Computed values

r²SCAN0 gives Cd1 Pb3 S6 Sn2 (Pm) (remark: doubtful: it includes the strain energy of another functional's geometry) an enthalpy of mixing ΔH_mix from the P21/m end members Pb2SnS3 and Cd2SnS3 of 21.19 meV/atom.

PBEsol gives Cd1 Pb1 S3 Sn1 (Pm) (remark: doubtful: it includes the strain energy of another functional's geometry) an enthalpy of mixing ΔH_mix from the P21/m end members Pb2SnS3 and Cd2SnS3 of 32.52 meV/atom.